Computed values

4H-carborundum, Mg-Ge pair (MgSi–GeSi), Si_h–Si_k site pair, M(q = +1) = 3 μ_B, M(q = 0) = 2 μ_B
functional: DD-r²SCAN + one-dimensional multiphonon theory with HSE06 coupling
remark: the pair isn't bound at some charges; such values missed their lab check badly, and real capture can be far faster
hole-capture cross section of the 0 charge state at 300 K, direct multiphonon process: 2.4e-15 cm²